Computed values

According to DFT (r2SCAN), AlPd6Sc (space group P4/mmm, tetragonal) has an electric field gradient Vzz at Sc of -0.05 ×10²¹ V/m², a ηQ(Sc) of 0.00, an abs(CQ) for Sc of 0.292 MHz, a maximum scandium nuclear quadrupole resonance (NQR) frequency of 0.063 MHz, an electric field gradient Vzz at Al of -0.30 ×10²¹ V/m² and a ηQ(Al) of 0.00.